DFT results

compound & system & functional & remark & Hf 4f7/2 core-level binding energy (CLBE, from the surface's pre-adsorption vacuum level, aligned to one measured peak) [eV] \\
\hline
clean ($\bar{1}$11) face of HfO$_2$ in the monoclinic phase & surface Hf atom (bonded to 6 O, and to 2 F of the adsorbate; 0.8 Å below the adsorbate-free surface's top heavy atom) beside the adsorbed product of the step WF5* → WF4* + F* (earlier: WF6 dissociates at its bond to F), coverage 0.76 per nm² & r2SCAN ΔSCF on r2SCAN+rVV10 geometries & its lab check passed, but had no case like this; its calibration, in a metal, may not carry over; the product may have lower forms; less sure for a transition metal in a compound & 22.05 \\